| Compound | Space group | Case | Theory | Conduction band minimum below the vacuum level [eV] |
|---|---|---|---|---|
| vanadium monotelluride | P4/nmm, No. 129 | (001) surface plane, Te termination above 2 V, from the bulk band edges | HSE | 4.38 |
| AgCuAl2O4 | P-6m2 | (0001) surface, ending in half a plane of Ag over O, from the bulk band edges | HSE | 1.16 |
| Zn2Ni3O8 | C2/m, No. 12 | (201) surface plane, a half layer of Ni termination above 2 O, from the bulk band edges | r²SCAN+U | 5.45 |